DFT results

AlScGaInO6 (R3, No. 146)
functional: PBE
mean atomic volume: 11.0 A^3/atom

C14 Laves phase Fe2Nb (P63/mmc, No. 194), +0.75% shear, axes [0001] and [1-100]
functional: PBEsol
DOS within ~0.4 eV of EF: 1.405 states/eV per atom
spin polarization near the Fermi level: -5.72 %
maximum atom-resolved spin moment: 1.356 μB

SnPbCu2Te4 (I-4, No. 82)
functional: r2SCAN
remark: doubtful: it includes the strain energy of another functional's geometry
formation enthalpy: -0.14 eV per atom

Ta2ScAlO8 (P2, No. 3), under uniaxial strain of +1% in the [001] direction
functional: PBE
calculated band gap: 3.53 eV